DFT results

With HSE06 on r2SCAN geometries, we obtain for a Zn atom (bonded to 4 O; 2.67 Å from the defect) at an O vacancy holding two H (charge +2; as one H on metal and a hydroxyl; the missing O was bonded to 3 In and 1 Zn; nearest metals In at 2.0 Å, In at 2.3 Å, In at 2.4 Å, Zn at 2.4 Å and Zn at 3.0 Å) in InGaZnO4 in the amorphous state (remark: such values missed their lab check; a learned potential made the glass; the sign means little, as η is near 1) a ⁶⁷Zn C_Q of 15.6 MHz.